Within LAK, Hf₃SiO₈ (Immm) (-2.25% (100) biaxial strain) is found to have a calculated smallest direct gap of 3.444 eV.
zinc-blende ZnO ([111] axis strained uniaxially by -3%) was studied in HSE06@PBE, where its calculated smallest direct gap equals 2.413 eV. Experimentally, unstrained ZnO (zinc blende, F-43m) has a band gap of 3.27 eV.